Calculated properties

compound	symmetry	case	functional	remark	result
Pt3Mo	I4/mmm	-	r2SCAN meta-GGA	-	basal-plane ρλ 7.528 10⁻¹⁶ Ω m²; c-axis resistivity–mean free path product 14.64 10⁻¹⁶ Ω m²
InNi	P6/mmm	same cell size and shape as CuIn	r2SCAN meta-GGA	-	basal-plane ρλ 39.02 10⁻¹⁶ Ω m²; c-axis resistivity–mean free path product 6.327 10⁻¹⁶ Ω m²
AuPd2Pt	P4/mmm	-	r2SCAN meta-GGA	-	basal-plane ρλ 6.472 10⁻¹⁶ Ω m²; c-axis resistivity–mean free path product 6.560 10⁻¹⁶ Ω m²
AuSrBaGe	R3m	same cell size and shape as BaSrCuGe	r2SCAN meta-GGA	-	basal-plane ρλ 20.68 10⁻¹⁶ Ω m²; c-axis resistivity–mean free path product 67.94 10⁻¹⁶ Ω m²
Cu2Au2YSr	P-3m1	-	GGA-PBEsol	-	basal-plane ρλ 10.60 10⁻¹⁶ Ω m²; c-axis resistivity–mean free path product 19.27 10⁻¹⁶ Ω m²; ν (Hill average) 0.370; polycrystalline longitudinal sound velocity 3.260 km s⁻¹; S-wave velocity of the polycrystalline material 1.482 km s⁻¹; Debye temperature from elastic constants 179.3 K
Zr2MoIn	P4/mmm	-	r2SCAN meta-GGA	-	basal-plane ρλ 14.16 10⁻¹⁶ Ω m²; c-axis resistivity–mean free path product 21.76 10⁻¹⁶ Ω m²
TiHf3	P4/mmm	-	r2SCAN meta-GGA	-	basal-plane ρλ 7.766 10⁻¹⁶ Ω m²; c-axis resistivity–mean free path product 4.920 10⁻¹⁶ Ω m²
V2C	R-3m	same cell size and shape as Mo2C	GAM	-	basal-plane ρλ 14.17 10⁻¹⁶ Ω m²; c-axis resistivity–mean free path product 11.81 10⁻¹⁶ Ω m²
Sr4K	R-3m	-	GGA-PBEsol	-	basal-plane ρλ 27.44 10⁻¹⁶ Ω m²; c-axis resistivity–mean free path product 33.00 10⁻¹⁶ Ω m²; ν (Hill average) 0.299; polycrystalline longitudinal sound velocity 2.661 km s⁻¹; S-wave velocity of the polycrystalline material 1.425 km s⁻¹; Debye temperature from elastic constants 125.0 K
AgAu	P4/nmm	-	r2SCAN meta-GGA	-	basal-plane ρλ 8.389 10⁻¹⁶ Ω m²; c-axis resistivity–mean free path product 10.17 10⁻¹⁶ Ω m²
HfZn2Si	P4/mmm	-	r2SCAN meta-GGA	-	basal-plane ρλ 11.45 10⁻¹⁶ Ω m²; c-axis resistivity–mean free path product 15.84 10⁻¹⁶ Ω m²
AlCu2Rh	P4/mmm	-	r2SCAN meta-GGA	-	basal-plane ρλ 10.29 10⁻¹⁶ Ω m²; c-axis resistivity–mean free path product 26.93 10⁻¹⁶ Ω m²
Pt2AsTe	P-6m2	-	GGA-PBEsol	-	basal-plane ρλ 10.31 10⁻¹⁶ Ω m²; c-axis resistivity–mean free path product 7.883 10⁻¹⁶ Ω m²
CuPt2Zr	I4/mmm	same cell size and shape as TiPt2Cu	GGA-PBEsol	-	basal-plane ρλ 16.66 10⁻¹⁶ Ω m²; c-axis resistivity–mean free path product 8.099 10⁻¹⁶ Ω m²
TaRh2Ni	P4/mmm	-	r2SCAN meta-GGA	-	basal-plane ρλ 9.455 10⁻¹⁶ Ω m²; c-axis resistivity–mean free path product 11.67 10⁻¹⁶ Ω m²
WTaTi2N2	P4mm	-	GGA-PBEsol	-	basal-plane ρλ 6.155 10⁻¹⁶ Ω m²; c-axis resistivity–mean free path product 38.39 10⁻¹⁶ Ω m²; ν (Hill average) 0.293; polycrystalline longitudinal sound velocity 5.891 km s⁻¹; S-wave velocity of the polycrystalline material 3.186 km s⁻¹; Debye temperature from elastic constants 461.9 K
MoP	I4_1md	-	GGA-PBEsol	-	basal-plane ρλ 11.14 10⁻¹⁶ Ω m²; c-axis resistivity–mean free path product 9.361 10⁻¹⁶ Ω m²
Ag2ScY	P4/mmm	same cell size and shape as YScCu2	r2SCAN+D3(BJ)	-	basal-plane ρλ 10.01 10⁻¹⁶ Ω m²; c-axis resistivity–mean free path product 13.10 10⁻¹⁶ Ω m²
Sc2HfCu2	P-3m1	on the lattice of Sc2HfIr2	r2SCAN meta-GGA	doubtful: two programs disagree under PBEsol	basal-plane ρλ 24.09 10⁻¹⁶ Ω m²
MgNbTi2	P4/mmm	same cell size and shape as Ti2NbIn	GGA-PBEsol	-	basal-plane ρλ 9.359 10⁻¹⁶ Ω m²; c-axis resistivity–mean free path product 10.96 10⁻¹⁶ Ω m²
AlZnZr2	P4/mmm	-	r2SCAN meta-GGA	-	basal-plane ρλ 9.166 10⁻¹⁶ Ω m²; c-axis resistivity–mean free path product 27.45 10⁻¹⁶ Ω m²
SnTa3	P4/mmm	-	r2SCAN meta-GGA	-	basal-plane ρλ 13.48 10⁻¹⁶ Ω m²; c-axis resistivity–mean free path product 9.239 10⁻¹⁶ Ω m²
Al3Cu	P-3m1	-	SG4	-	basal-plane ρλ 7.727 10⁻¹⁶ Ω m²; c-axis resistivity–mean free path product 6.835 10⁻¹⁶ Ω m²
MgSc2Cd	P4/mmm	-	r2SCAN meta-GGA	-	basal-plane ρλ 15.57 10⁻¹⁶ Ω m²; c-axis resistivity–mean free path product 8.698 10⁻¹⁶ Ω m²